When TiAl3-type VPd3(100) surface (5.7 Å film) is calculated with PBE+rVV10L (remark: doubtful: it includes the strain energy of another functional's geometry), the surface energy is 2.20 J/m2.
When BaHfN2(11-20) surface [R3m] (3.6 Å film) is calculated with PBEsol, the ionization energy is 3.26 eV.